First-principles data

With mBJ, we obtain for a Rh-for-Si substitution in chalcopyrite zinc silicon phosphide (dopant: Rh, 12.5%) a net spin moment of the cell of 1 μB and a largest spin moment on one atom of 0.366 μB.

Calculations on an Ag-for-Ni substitution in MnPdNiAu (I-4m2) (1/8 substitution) with r²SCAN (remark: doubtful: a reported test of magnetic order or of stability may not show what is said of it) yield a net spin moment of the cell of 0.599 μB.

Calculations on a neutral Mn vacancy (site 1 of 3) in Mn3WO6 (R3) (40-atom cell) with r²SCAN+rVV10 yield a net spin moment of the cell of 23 μB and a largest spin moment on one atom of 4.344 μB.

Calculations on a neutral vacancy on the Se sublattice (site 1 of 3) in ordered MoSSe0.75Te0.25 (Cm) (cell size N_atoms = 24) with r²SCAN+rVV10 (remark: doubtful) yield a net spin moment of the cell of 0.125 μB and a largest spin moment on one atom of 0.083 μB.

Calculations on a Sn-for-Al substitution in SrAl2S4 (strontium thioaluminate) (Cccm) (1/12 substitution) with r²SCAN yield a net spin moment of the cell of 1 μB and a largest spin moment on one atom of 0.198 μB.

With PBEsol, we obtain for a neutral vacancy on the Cd sublattice (site 1 of 2) in Cd2HgZn3S6 (P3m1) (cell size N_atoms = 36) (remark: doubtful: the moment doesn't fit the electron count, so bands are partly filled on this k-mesh) a net spin moment of the cell of 1.108 μB and a largest spin moment on one atom of 0.165 μB.

With PBEsol, we obtain for a Re-for-Si substitution in β-yttrium disilicate (C2/m) (1/6 substitution) a net spin moment of the cell of 1 μB and a largest spin moment on one atom of 0.477 μB.

With SOGGA, we obtain for a neutral vacancy on the Cl sublattice (2-fold site) in PbCdOCl2 (P21/c) (cell size N_atoms = 40) a net spin moment of the cell of 1.003 μB and a largest spin moment on one atom of 0.165 μB.